crystal, system, method, remark, "minimum segregation energy over all sites, relative to a substitutional site in bulk NiSi (negative if bound) [eV]"
MnP-type NiSi with Ti substituted on Si sites at the (110) twin boundary, Γ = 1/0.68 atoms/nm², DFT (PBEsol), not checked against measurements, -0.93